Task: estimate the r2SCAN+rVV10 result for tin diselenide (space group #166).
Answer: valence-band hole effective mass within the ab plane 0.90 m_e and c-axis hole effective mass 0.46 m_e

Q: What does r2SCAN give for BaCeNiS3 (space group Cmcm)?
A: The mh* (∥ a) is 1.4 m_e, the c-axis hole effective mass is 3.5 m_e and the b-axis hole mass mh,b is 9.1 m_e.